crystal  system  functional  remark  result
initially bare Ni(100), after adsorbing 1.0 S per nm²  reaction S(g) → S(surface), 0.96 nm² cell  RPBE//r2SCAN+rVV10  r2SCAN+rVV10 missed its lab check  coverage-averaged reaction energy, 0 → this coverage -5.39 eV
V_O near the a-Al2O3/a-InGaZnO4 interface  2.0 Å from interface 2 in a-Al2O3, coordinated by 2 Al  TASK  one site in one model; not converged with the cell's size; a lower structure may be missing; the same calculation in HSE06 missed its lab check  effective U for charge state +1 -1.93 eV
the reaction MoO(NH2)(OH)* → MoO(H2O)(NH)* on Mo/N-terminated β-Mo2N(001)  -  RPBE//rev-vdW-DF2  -  activation energy from the adsorbed reactant 1.08 eV
clean (110)-oriented NiAl surface  surface Al atom (bonded to 6 Ni and 4 Al, and to N of the adsorbate; 0.1 Å above the adsorbate-free surface's top heavy atom) beside intact adsorbed N2O, θ = 1.08 nm⁻²  r2SCAN ΔSCF on r2SCAN+rVV10 geometries  its lab check passed, but had no case like this; at best metastable, as a reacted form is lower  E_B(Al 2p3/2) − E_B(substrate Al 2p3/2) 0.26 eV; initial-state contribution to the Al 2p3/2 core-level shift relative to the substrate peak 0.29 eV; Al 2p3/2 final-state shift vs. the substrate line -0.03 eV